First-principles data

HSE06+D3(BJ) predicts that a two-dimensional structure of GaSF [P3m1] (2 layers thick) has a calculated minimum direct band gap of 1.210 eV.